Calculated properties

At the PBEsol level, Cs4RhO4 (C2/m, no. 12) shows a formation energy per atom of -1.17 eV per atom.

According to r2SCAN, Ga6Al2PNAs6 (Amm2, no. 38) has a formation energy per atom of -0.49 eV per atom.

According to PBEsol, MoWPt2 (C2/m, no. 12) has a formation energy per atom of -0.32 eV per atom.

At the PET-MAD-S 1.6 (machine-learned potential) level, Ge3N4 (I-43d) shows a formation energy per atom of -0.13 eV per atom. In the lab, Ge3N4 (phase not stated) shows a formation enthalpy of -15.1 kcal/mol (298 K).